DFT results

## Ge7Si (P-43m)
DFT-r2SCAN results
calculated least direct gap: 0.78 eV
calculated band gap with spin-orbit coupling: 0.42 eV

## BaPb3Bi (R3m)
DFT-r2SCAN results
bulk modulus: 26 GPa

## CdAs2 (P41212), (001) surface
DFT-r2SCAN results
remark: on (001), next to As and Cd
barrier to splitting gaseous H2 in r2SCAN: 1.066 eV
energy of H2's fragments side by side in r2SCAN: 0.42 eV
transition-state energy for splitting H2 in r2SCAN: 1.07 eV

## Ge3Si13 (P1), Ag-for-Si substitution (AgSi)
r²SCAN, against HSE06's band edges results
defect's acceptor level, above the valence-band top: 0.75 eV
defect's deepest level, from the nearer band edge: 0.35 eV

## lanthanum copper oxytelluride (P4/nmm)
HSEsol results
volume: 19.8 Å³/atom

## CuZn2(BC4N4)3(CN)4 (Cm)
DFT-HSE06 results
calculated band gap: 4.24 eV

## Ca2AgZn (P4/mmm)
r²SCAN+rVV10 results
bulk modulus: 40 GPa

## Zr2Ta2C3(001) surface (C2/m)
DFT-r2SCAN results
surface energy: 2.46 J/m2

## ErBi2O4I (P4/mmm)
DFT-r2SCAN results
density: 8.82 g/cm³
energy above competing phases: -48 meV/atom

## SrRu2O6 (P-31m)
DFT-r2SCAN results
density: 5.17 g/cm³
energy above competing phases: -46 meV/atom
cohesive energy: 5.16 eV/atom

## AsTeSe2 (P1)
vdW-DF-cx results
magnetic moment: 0.00 μB/atom

## 1T-niobium(IV) telluride(0001) surface
rev-vdW-DF2 results
work function: 4.85 eV

## YNiGe (Pnma)
DFT-r2SCAN results
shear modulus: 63 GPa
Young's modulus: 160 GPa

## Zr7GeO16 (P1)
DFT-r2SCAN results
calculated band gap: 4.23 eV

## Ca3SnSe4 (P4/mmm)
r²SCAN+rVV10 results
density: 4.40 g/cm³
energy above competing phases: 22 meV/atom
cohesive energy: 4.47 eV/atom

## OsAl2 (P6422), without spin polarization
DFT-r2SCAN results
formation energy: -0.61 eV/atom

## CuZn2InSe4 (I-4)
r²SCAN+rVV10 results
calculated band gap: 0.68 eV

## MgPt3 (Pm-3m), neutral Pt vacancy (VPt)
DFT-r2SCAN results
change of the net moment by a vacancy: 0.00 μB

## Rb2MgSnTe4 (I-42m)
DFT-HSE06 results
calculated band gap: 1.81 eV

## zinc-blende CdTe (F-43m), interstitial O
r²SCAN, against HSE06's band edges results
defect's acceptor level, above the valence-band top: 1.20 eV
defect's deepest level, from the nearer band edge: 0.31 eV

## HgGaAlS4(102) surface (I-4)
DFT-r2SCAN results
surface energy: 0.57 J/m2

## La3Al(111) surface (Pm-3m)
DFT-r2SCAN results
work function: 3.02 eV

## Ba3Al2P4 (Pnma)
r²SCAN+rVV10 results
density: 4.03 g/cm³
energy above competing phases: -21 meV/atom
cohesive energy: 4.34 eV/atom
experimental value: Ba3Al2P4 (orthorhombic): density 4.042 g/cm³ (200 K, X-ray density)

## gamma-molybdenum monocarbide(21-30) surface
DFT-r2SCAN results
surface energy: 3.64 J/m2